[PBEsol (partly with r2SCAN force constants) + T-matrix and Boltzmann transport] 4H-SiC [P63mc], Sn on Si's site, 4H polytype, hexagonal (h) Si site, neutral, 1e20 defects/cm³, averaged over directions (remark: the same calculation in r2SCAN missed its lab check; from a small supercell, whose images affect the defect strongly): lattice thermal conductivity κL at 200 K = 239 W m-1 K-1, lattice thermal conductivity κL at 400 K = 120 W m-1 K-1, lattice thermal conductivity κL at 600 K = 83.6 W m-1 K-1
[HSE06 (partly with r2SCAN force constants) + T-matrix and Boltzmann transport] rock-salt magnesium oxide, Cᵢ center, neutral, 2 unpaired electrons, 1e20 defects/cm³ (remark: the same calculation in r2SCAN missed its lab check; leaves out scattering by the defect's spin or reorientation): lattice thermal conductivity κL at 200 K = 57.2 W m-1 K-1, lattice thermal conductivity κL at 400 K = 30.9 W m-1 K-1, lattice thermal conductivity κL at 600 K = 20.8 W m-1 K-1
[PBEsol (partly with r2SCAN force constants) + T-matrix and Boltzmann transport] bixbyite indium oxide, Al_In center, S6-symmetric In site, neutral, 1e20 defects/cm³ (remark: the same calculation in r2SCAN missed its lab check): lattice thermal conductivity κL at 200 K = 20.1 W m-1 K-1, lattice thermal conductivity κL at 400 K = 8.83 W m-1 K-1, lattice thermal conductivity κL at 600 K = 5.92 W m-1 K-1
[HSE06 (partly with r2SCAN force constants) + T-matrix and Boltzmann transport] c-boron phosphide, As_B center, charge +1, 1 unpaired electron, no free-carrier scattering, 1e20 defects/cm³ (remark: the same calculation in r2SCAN missed its lab check on dopants that give free carriers; leaves out scattering by the defect's spin or reorientation; from a small supercell, whose images affect the defect strongly): lattice thermal conductivity κL at 200 K = 242 W m-1 K-1, lattice thermal conductivity κL at 400 K = 126 W m-1 K-1, lattice thermal conductivity κL at 600 K = 91.9 W m-1 K-1
[PBEsol (partly with r2SCAN force constants) + T-matrix and Boltzmann transport] AlSb [F-43m], Ge on Al's site, charge +1, no free-carrier scattering, 1e20 defects/cm³ (remark: the same calculation in r2SCAN missed its lab check on dopants that give free carriers; the defect's scattering is probably a little low): lattice thermal conductivity κL at 200 K = 48.3 W m-1 K-1, lattice thermal conductivity κL at 400 K = 23.5 W m-1 K-1, lattice thermal conductivity κL at 600 K = 15.0 W m-1 K-1
[HSE06 (partly with r2SCAN force constants) + T-matrix and Boltzmann transport] wurtzite aluminum nitride, C_Al center, charge +1, no free-carrier scattering, 1e20 defects/cm³, averaged over directions (remark: the same calculation in r2SCAN missed its lab check on dopants that give free carriers; the defect's scattering is probably a little low): lattice thermal conductivity κL at 200 K = 428 W m-1 K-1, lattice thermal conductivity κL at 400 K = 169 W m-1 K-1, lattice thermal conductivity κL at 600 K = 108 W m-1 K-1
[PBEsol (partly with r2SCAN force constants) + T-matrix and Boltzmann transport] cubic diamond (carbon), Ru_C center, neutral, 1e20 defects/cm³ (remark: the same calculation in r2SCAN missed its lab check; from a small supercell, whose images affect the defect strongly): lattice thermal conductivity κL at 200 K = 736 W m-1 K-1, lattice thermal conductivity κL at 400 K = 495 W m-1 K-1, lattice thermal conductivity κL at 600 K = 433 W m-1 K-1
[PBEsol (partly with r2SCAN force constants) + T-matrix and Boltzmann transport] indium gallium zinc oxide [R3m], Ti_Ga center, ordered model, charge +1, no free-carrier scattering, 1e20 defects/cm³, averaged over directions (remark: the same calculation in r2SCAN missed its lab check on dopants that give free carriers; the defect's scattering is probably a little low; the real, disordered material conducts heat much less well): lattice thermal conductivity κL at 200 K = 38.8 W m-1 K-1, lattice thermal conductivity κL at 400 K = 15.8 W m-1 K-1, lattice thermal conductivity κL at 600 K = 9.85 W m-1 K-1
[HSE06 (partly with r2SCAN force constants) + T-matrix and Boltzmann transport] zinc-blende gallium arsenide, N_As center, neutral, 1e20 defects/cm³ (remark: the same calculation in r2SCAN missed its lab check): lattice thermal conductivity κL at 200 K = 49.9 W m-1 K-1, lattice thermal conductivity κL at 400 K = 25.8 W m-1 K-1, lattice thermal conductivity κL at 600 K = 17.3 W m-1 K-1
[PBEsol (partly with r2SCAN force constants) + T-matrix and Boltzmann transport] zinc-blende indium phosphide [F-43m], Ta_In center, neutral, 2 unpaired electrons, 1e20 defects/cm³ (remark: the same calculation in r2SCAN missed its lab check; leaves out scattering by the defect's spin or reorientation; from a small supercell, whose images affect the defect strongly): lattice thermal conductivity κL at 200 K = 42.2 W m-1 K-1, lattice thermal conductivity κL at 400 K = 22.2 W m-1 K-1, lattice thermal conductivity κL at 600 K = 14.3 W m-1 K-1
[HSE06 (partly with r2SCAN force constants) + T-matrix and Boltzmann transport] diamond cubic silicon [Fd-3m], Te_Si center, charge +1, 1 unpaired electron, no free-carrier scattering, 1e20 defects/cm³ (remark: the same calculation in r2SCAN missed its lab check on dopants that give free carriers; leaves out scattering by the defect's spin or reorientation; from a small supercell, whose images affect the defect strongly): lattice thermal conductivity κL at 200 K = 87.7 W m-1 K-1, lattice thermal conductivity κL at 400 K = 52.4 W m-1 K-1, lattice thermal conductivity κL at 600 K = 38.5 W m-1 K-1
[r2SCAN + T-matrix and Boltzmann transport] β-silicon nitride, Ta_Si center, charge +1, no free-carrier scattering, 1e20 defects/cm³, averaged over directions (remark: this method missed its lab check on dopants that give free carriers; the defect's scattering is probably a little low; this method makes the pure crystal's conductivity far too high): lattice thermal conductivity κL at 200 K = 74.1 W m-1 K-1, lattice thermal conductivity κL at 400 K = 50.2 W m-1 K-1, lattice thermal conductivity κL at 600 K = 38.2 W m-1 K-1